{"formula": "tetragonal Li2MgCdAs2", "sg": "P-4m2, #115", "xc": "PBEsol", "elastic stiffness c13 [GPa]": 29.26, "elastic stiffness c33 [GPa]": 92.68, "elastic stiffness c44 [GPa]": 36.49, "Poisson's ratio (Voigt–Reuss–Hill average)": 0.221, "longitudinal wave speed cL in a polycrystal [km s⁻¹]": 4.811, "speed of sound (shear waves, polycrystal) [km s⁻¹]": 2.878}
{"formula": "monoclinic Tl4C2SeS5", "sg": "C2, #5", "xc": "r2SCAN", "lattice parameter along the a axis [Å]": 11.04, "unit cell dimension b [Å]": 6.828, "unit-cell edge length c [Å]": 9.412, "mass density [g/cm3]": 5.739, "average nearest-neighbor distance [Å]": 2.191, "angle between the a and c axes of the conventional cell [degrees]": 118.2}
{"formula": "cubic ZnCuAl4O8", "sg": "F-43m, #216", "case": "at 8 GPa", "xc": "MS1", "average volume per atom [Å3/atom]": 9.2}
{"formula": "orthorhombic Pt2Ag5Au5", "sg": "Pmmm, #47", "xc": "MS-B86bl", "density of states within about 0.4 eV of the Fermi energy [states/eV per atom]": 0.388}
{"formula": "hexagonal Zr3PtNiAgAl3", "sg": "P-6, #174", "xc": "LDA", "density of states within about 0.4 eV of the Fermi energy [states/eV per atom]": 0.615}
{"formula": "hexagonal MoN", "sg": "P63/mmc, #194", "xc": "WC", "density of states within about 0.2 eV of the Fermi energy [states/eV per atom]": 0.395}
{"formula": "tetragonal MnCu5As", "sg": "P4/mmm, #123", "xc": "PBEsol", "density of states within about 0.2 eV of the Fermi energy [states/eV per atom]": 0.546, "spin polarization near EF [%]": -27.04, "max. atomic spin moment ms [Bohr magnetons]": 3.596, "magnetocrystalline anisotropy constant K (K > 0 for an easy axis) [MJ/m³]": -0.145, "orbital moment m_orb of the most strongly magnetic element [Bohr magnetons]": 0.007}
{"formula": "orthorhombic ZrCrSb", "sg": "Pnma, #62", "case": "+0.8% uniaxial strain along [010]", "xc": "HSE06", "max. atomic spin moment ms [Bohr magnetons]": 3.665}